First-principles data

Formula, Case, Functional, Remark, Result
a-HfO2 with an OH site density of 6.7 sites/nm², "reaction O-H* + Mo(NMe2)4 → O-Mo(NMe2)3* + HNMe2 (Mo(NMe2)4 = tetrakis(dimethylamido)molybdenum), 1.19 nm² supercell", ωB97M-V//r²SCAN+rVV10, r2SCAN+rVV10 missed its lab check on barriers; a spin crossing wasn't calculated; its electronic state is in doubt; one patch of a glass that a learned potential made; the path was followed in a higher electronic state, transition-state energy (relative to the separated reactants) -1.41 eV
methylated amorphous SiO2 with 2.8 Si-CH3/nm² and 1.4 OH/nm² (model of SiOCH), "reaction O-H* + NiCp2 → O-Ni(C5H5)* + CpH (NiCp2 = bis(cyclopentadienyl)nickel), 1.45 nm² supercell, gas pressure 10 Pa", transition-state theory on rev-vdW-DF2//r²SCAN+rVV10, this method missed its lab check on sticking probabilities; one patch of a glass that a learned potential made; the slab may have a lower form, Arrhenius activation energy of the reaction from the adsorbed state (250 °C) 0.75 eV; log10 of the rate constant of the reaction from the adsorbed state in s⁻¹ (250 °C) 4.7; log10 of the reaction probability per collision (250 °C) -7.6
bare W(110), "reaction HfCp(NMe2)3 → C11H22HfN3* + H* (by C-H scission; HfCp(NMe2)3 = (cyclopentadienyl)tris(dimethylamido)hafnium) at a full inhibitor layer of 1-octanethiol (bound by OctSH → C8H17S* + ½ H2; 6.1 per nm²), 1.48 nm² cell", rev-vdW-DF2//r²SCAN+rVV10, "not checked against measurements; from a constrained structure, not a true saddle; the inhibitors move aside, over an unknown barrier", "transition-state energy (relative to the separated reactants) 13.61 eV; activation barrier (from the adsorbed state) 14.05 eV; shift of the transition-state energy by the inhibitor (inhibited less uninhibited surface, each at its best site) 16.28 eV"
bare TiN(100) surface, "reaction [C2H3O2]* + Mo(CO)6 → [C2H3O2]Mo(CO)5* + CO at a full inhibitor layer of acetic acid (bound by AcOH → C2H3O2* + ½ H2; 5.6 per nm²), 1.78 nm² supercell", optB88-vdW//r²SCAN+rVV10, not checked against measurements; other bonds change too, transition-state energy (relative to the separated reactants) 1.72 eV; activation barrier (from the adsorbed state) 2.34 eV; reaction energy (from the separated reactants to the adsorbed products) 1.03 eV; reaction energy (from the separated reactants to the separated products) 1.06 eV